First-principles data

HISS run on O vacancy with added 2 H near the interface of Al-doped HfO2/SiO2 on Si(001), 0.5 Å into the amorphous SiO2 from interface 2, the first interface of SiO2 with HfO2 (remark: one site in one model; shallow levels aren't counted) finished: stable charge q for E_V ≤ E_F ≤ E_C of Si = 0.00 e